First-principles data

- H-terminated GaN(0001̄), neutral Zn atom on Ga's site, 75% H coverage of the top-layer atoms, lateral cell area 1.05 nm²: RPBE//r2SCAN+rVV10 (remark: r2SCAN+rVV10 missed its lab check; may include the trapping of the dopant's carrier; the polar slab has an unscreened field) segregation energy from the sixth atomic layer to the second atomic layer (negative if favourable) -0.27 eV, segregation energy from the sixth atomic layer to the fourth atomic layer (negative if favourable) 0.03 eV